Computed values

| formula | system | functional | remark | result |
|---|---|---|---|---|
| clean monoclinic HfO₂(1̄11) surface | F atom (bonded to C; F-C 1.37 Å) of intact adsorbed hexafluorobutadiene, θ = 0.76 nm⁻² | PBEsol ΔSCF on r2SCAN+rVV10 geometries | its lab check passed, but had no case like this; at best metastable, as a reacted form is lower | F 1s core-level binding energy (CLBE, from the surface's pre-adsorption vacuum level, aligned to one measured peak) 691.41 eV |
| a-Al₂O₃/a-InGaZnO₄ stack | added F atom (bonded to 2 Al at 1.85 to 2.01 Å with an angle of 152°; 4.9 Å into the amorphous Al2O3 from the interface) at an O vacancy with added 2 F (charge 0; 2.4 Å into the amorphous Al2O3 from the interface) in a stack | r2SCAN ΔSCF on HSE06 geometries | atoms' shifts narrowly missed their lab check; one small model of the interface | core-level F 1s binding energy (on a scale that puts the mean O 1s line of the amorphous Al2O3 at 531 eV, calibrated to one measured line of each element) 685.31 eV |
| hydroxylated α-cristobalite SiO₂(101) (single silanols, 4.9 OH/nm²) | F atom (in a molecule with no bond to the surface; bonded to Br; accepting 2 H bonds from O; one of 2 alike) of intact adsorbed BrF3, θ = 0.61 nm⁻² | HSE06 ΔSCF on r2SCAN+rVV10 geometries | its lab check passed, but had no case like this | F 1s core-level binding energy (CLBE, from the surface's pre-adsorption vacuum level, aligned to one measured peak) 690.64 eV |
| wurtzite ZnO(101̄0) face after fluorination to 11.9 F atoms per nm² | surface F atom (bonded to 3 Zn; 1.8 Å below the adsorbate-free surface's top heavy atom) beside reacted ClF3 (split into ClF2 (on O and Zn) and F (on Zn)), θ = 0.75 nm⁻² | HSE06 ΔSCF on r2SCAN+rVV10 geometries | its lab check passed, but had no case like this; the surface is metastable, as it has a lower form; other products may be lower | F 1s core-level binding energy (CLBE, from the surface's pre-adsorption vacuum level, aligned to one measured peak) 691.75 eV |
| clean MgO(100) | F atom (bonded to C, and to Mg of the surface; F-C 1.52 Å, F-surface Mg 2.08 Å) of intact adsorbed hexafluorobutadiene, θ = 0.71 nm⁻² | r2SCAN ΔSCF on r2SCAN+rVV10 geometries | its lab check passed, but had no case like this; at best metastable, as a reacted form is lower | F 1s core-level binding energy (CLBE, from the surface's pre-adsorption vacuum level, aligned to one measured peak) 690.18 eV |
| AlN(101̄0) slab with each top Al terminated by a single OH and each top N by a single H | F atom (bonded to W, and to Al of the surface; accepting an H bond from N) of intact adsorbed WF6, θ = 1.08 nm⁻² | PBEsol ΔSCF on r2SCAN+rVV10 geometries | its lab check passed, but had no case like this; the surface is metastable, as it has a lower form; partly dissociated, with a bond stretched by over 18%; at best metastable, as a reacted form is lower; a bond of the surface opens | F 1s core-level binding energy (CLBE, from the surface's pre-adsorption vacuum level, aligned to one measured peak) 690.80 eV |
| fluorinated α-Al2O3(1-102), with 8.2 terminal F and 8.2 bridging F per nm² | surface F atom (bonded to 2 Al; 0.1 Å below the adsorbate-free surface's top heavy atom) beside reacted HfCl4 (split into Cl3Hf (on F) and Cl (on Al)), coverage 0.82 per nm² | r2SCAN ΔSCF on r2SCAN+rVV10 geometries | its lab check passed, but had no case like this; the surface is metastable, as it has a lower form; other products may be lower | F 1s core-level binding energy (CLBE, from the surface's pre-adsorption vacuum level, aligned to one measured peak) 696.67 eV |